Calculated properties

Within PBEsol, η-Ti3N2 (at 10 GPa) is found to have a lowest optical phonon at the zone centre (negative if imaginary) of 140.8 cm⁻¹.
Sb1 Sc3 (space group Pm-3n, cubic) was studied in PET-MAD-S 1.6 (machine-learned potential), where its lowest optical phonon at the zone centre (negative if imaginary) equals 93.36 cm⁻¹.
Al1 B4 N5 (space group Imm2, orthorhombic) was studied in GFN1-xTB (tight binding), where its lowest optical phonon at the zone centre (negative if imaginary) equals 249.3 cm⁻¹.
Pb2 S5 Sn1 Zn2 (space group R3m, rhombohedral) was studied in PBEsol, where its lowest optical phonon at the zone centre (negative if imaginary) equals -26.40 cm⁻¹.